DFT results

crystal & symmetry & system & functional & remark & result \\
\hline
In₄BSb₅ & #44 & - & DFT-PBEsol & - & E_form 0.12 eV/atom \\
MoRh₂Al₃ & #123 & - & DFT-HSE06 & - & N(E) within ~0.2 eV of EF 0.390 states/eV per atom; GH 86.23 GPa; E_Hill 226.9 GPa; elastic modulus C11 306.2 GPa; elastic modulus C12 181.5 GPa; elastic modulus C13 143.3 GPa \\
ScAgCd₂ & #225 & lattice fixed to that of ScAgZn₂ & r2SCAN-L & - & calculated energy gap 0.00 eV \\
Mg₂Zr₂Zn & #139 & - & WC & - & N(E) within ~0.2 eV of EF 0.700 states/eV per atom \\
Sc₃Te₂S₂ & #12 & - & DFT-HSE06 & - & E_form -1.78 eV/atom \\
In₃Al₂P₂Sb₃ & #160 & - & GAM & - & mean atomic volume 30.4 Å³/atom \\
WMoPt2 & I4/mmm & - & RPA@r2SCAN & - & E_form -0.25 eV/atom \\
ScTi₃Sb₂P₂ & #156 & - & DFT-r2SCAN & - & N(E) within ~0.2 eV of EF 0.551 states/eV per atom \\
Na₇LiS₄ & #6 & - & DFT-HSE06 & - & maximum zone-centre vibrational frequency of the computational cell 317.2 1/cm; enthalpy of mixing ΔH_mix from the Pnma end members Li₂S and Na₂S 0.342 meV atom⁻¹ \\
Ti₅TaIr₂ & #115 & - & LAK & doubtful: it includes the strain energy of another functional's geometry & E_form -0.61 eV/atom \\
TiNi₂ & #63 & - & WC & doubtful: the average over energy may be far from the value at the Fermi level itself, and can even change the other way & N(E) within ~0.2 eV of EF 0.902 states/eV per atom \\
Cd₈S₇O & #156 & - & WC & - & directionally averaged hole effective mass (harmonic mean) 0.282 m_e; enthalpy of mixing ΔH_mix from the P63mc end members CdS and CdO 18.86 meV atom⁻¹ \\
In₅GaP₅As & #156 & -2% (112̄0) biaxial strain & DFT (LDA) & doubtful: the gap is so narrow that the bands may be crossed or inverted & calculated smallest valence-to-conduction band gap at the same k-point 0.135 eV \\
In₃Sb₂ & #164 & - & r2SCAN+SOC & - & N(E) within ~0.2 eV of EF 0.341 states/eV per atom \\
SiBiTe₃ & #162 & - & rVV10 & - & mean atomic volume 34.5 Å³/atom \\
CsTlCu₂BrCl₃ & #1 & - & DFT-r2SCAN & - & directionally averaged hole effective mass (harmonic mean) 2.382 m_e; maximum zone-centre vibrational frequency of the computational cell 382.1 1/cm; enthalpy of mixing ΔH_mix from the I222 end members CsTlCu₂Cl₄ and CsTlCu₂Br₄ -0.017 meV atom⁻¹ \\